First-principles data

Q: What does PBEsol ΔSCF on r²SCAN+rVV10 geometries give for a surface Hf atom (bonded to 6 O, and to O of the adsorbate; 2.0 Å below the adsorbate-free surface's top heavy atom) beside intact adsorbed hexafluoroacetylacetone (enol) on hydroxylated monoclinic HfO2(-111), with 2.3 terminal OH and 2.3 bridging OH per nm² (coverage 0.76 per nm²) (remark: its lab check passed, but had no case like this; its calibration, in a metal, may not carry over; at best metastable, as a reacted form is lower; a bond of the surface opens; less sure for a transition metal in a compound)?
A: The Hf 4f7/2 core-electron binding energy (CEBE) from the adsorbate-free substrate's vacuum level on a scale anchored to one measured line is 21.01 eV.

Q: What does r2SCAN give for Hf-substituted R3m InGaZnO4 (In-site fraction 6.25%, dopant density 7.7×10²⁰ cm⁻³) (crystal with Ga and Zn in separate layers, periodic array of neutral dopants, at the undoped r2SCAN lattice, site symmetry 3m, no spin-orbit coupling) (remark: not checked against measurements; another form is close in energy, and other methods may prefer it)?
A: The EF relative to the CB edge (undoped host, equal number of excess electrons, jellium countercharge) is 1.003 eV.